Calculated properties

| compound | system | theory | remark | result |
|---|---|---|---|---|
| AlHBr2 adsorbed on Mo(110) | - | RPBE//rev-vdW-DF2 | the same calculation in rev-vdW-DF2 missed its lab check; some starts fell apart, so it may be short-lived | adsorption energy E_ads (negative = bound) -1.96 eV; E_f [reference phases: Al(s), HBr(g), H2(g)] -3.59 eV |
| 4H-SiC(0001):H (one H on every first-layer Si) | F atom (in HF, which has no bond to the surface; bonded to H; donating an H bond to F) of reacted XeF2 (split into Xe (with no bond to the surface), HF (with H from the slab, with no bond to the surface) and F (on Si)), 1.02 nm⁻² coverage | PBEsol ΔSCF on r2SCAN+rVV10 geometries | its lab check passed, but had no case like this; other products may be lower | F 1s binding energy (referenced to the vacuum level of the adsorbate-free surface, calibrated to one measured line) 691.36 eV |